Simulation summary

formula & symmetry & system & theory & result \\
\hline
CaHf3N4(100) & I4/mmm & - & r2SCAN+rVV10 & γ_surf 1.58 J/m^2 \\
Ti4MnRu3(210) & P4/mmm & - & DFT (r2SCAN) & γ_surf 2.79 J/m^2 \\
Rb2Zn5As4 & Cmcm & (111) surface & DFT (r2SCAN) & γ_surf 0.44 J/m^2 \\
Sc11W12SbO48 & P2/m & - & r2SCAN+U & ΔHf -2.81 eV atom⁻¹ \\